Computed values

Crystal & Case & Theory & Remark & Result \\
\hline
OH-terminated α-cristobalite SiO$_{2}$(101) bearing 4.9 single Si–OH groups per square nanometer & O atom (in C2H8GaHfO3; bonded to Ga and Hf; accepting an H bond from O) of the adsorbed product of the step Hf-O-H* + GaMe3 → Hf-O-GaMe2* + CH4 (earlier: HfCl4 binds at O-H and loses Cl as HCl, then H2O replaces the grafted group's Cl with OH, releasing HCl (three times)), surface coverage 0.61 nm⁻² & r2SCAN on r2SCAN+rVV10 geometries & the product may have lower forms & Bader charge on O in the ground state -1.28 e; Bader charge on core-ionised O, counting the hole's positive charge -0.76 e; gain in QTAIM electron population of the adsorbate due to the core hole (exaggerates the charge transfer) 0.18 \\
OH-terminated amorphous HfO$_{2}$ (6.7 OH nm⁻²) & surface O atom (bonded to 2 H and Hf; donating an H bond to O; 0.1 Å below the adsorbate-free surface's top heavy atom) beside reacted HCl (split into Cl (on Hf) and H (on O)), surface coverage 0.84 nm⁻² & r2SCAN on r2SCAN+rVV10 geometries & one small patch, and a learned potential made the glass; other products may be lower & Bader charge on O in the ground state -1.34 e; Bader charge on core-ionised O, counting the hole's positive charge -0.97 e \\
corundum (alumina) & hydrogen at an interstitial site, charge -1, atom: O with 4 Al at 1.84 to 2.16 Å, 3.5 Å from the defect & r²SCAN & - & ground-state Bader charge of O -1.67 e; Bader charge difference Δq of O (defective minus pristine crystal) 0.00 e \\
amorphous InGaZnO4 with 6.9 OH per nm² & surface O atom (bonded to H and In, and to Al of the adsorbate; 0.4 Å above the adsorbate-free surface's top heavy atom) beside the adsorbed product of the step O-AlMeCl* + H2O → O-AlCl(OH)* + CH4 (earlier: AlMe2Cl monomer binds at O-H and loses Me as CH4), coverage 0.86 per nm² & r2SCAN on r2SCAN+rVV10 geometries & one small patch, and a learned potential made the glass; the surface is metastable, as it has a lower form; the product may have lower forms & Bader charge on O in the ground state -1.42 e; Bader charge on core-ionised O, counting the hole's positive charge -0.88 e \\